DFT results

With RPBE on r2SCAN+rVV10 geometries, we obtain for a shorted metal-ferroelectric-metal structure of Pca2_1 Hf0.5Zr0.5O2(111) with Ru(0001) as top and bottom electrodes (6-cation-plane ordered-alloy film, hcp Ru electrodes strained to the film's in-plane lattice, abrupt monodomain model, P referenced to cubic fluorite, top electrode's interfacial plane replaced by Ta, polarization directed away from the top interface) (remark: not checked against measurements; an electrode reconstructed) a shift of the top interface's electron barrier from the unmodified interface's of -0.51 eV.